DFT results

Calculations on the etch step (*Si)3SiBr + HBr(g) → (*Si)2SiBr2 + *SiH (HBr breaking the Si-Si back bond) on Si(111) covered by 1 ML Br (one per top Si atom) (1.15 nm² cell) with RPBE//r2SCAN+rVV10 (remark: not checked against measurements) yield an E_ads before reaction (negative = bound) of 0.06 eV and a reaction energy from the separated reactants to the product of 3.32 eV.